First-principles data

When Rb2AcYTeS3 in Pm is calculated with hybrid DFT (HSE06) (remark: doubtful: it includes the strain energy of another functional's geometry), the ΔH_mix relative to Rb2AcYTe4 (P2/m) and Rb2AcYS4 (P2/m) is 18.53 meV per atom.
We ran hybrid DFT (HSE06) on YAcRb2Te2S2 in P2/m, no. 10 (remark: doubtful: it includes the strain energy of another functional's geometry) and found that its ΔH_mix relative to Rb2AcYTe4 (P2/m) and Rb2AcYS4 (P2/m) is 39.87 meV per atom.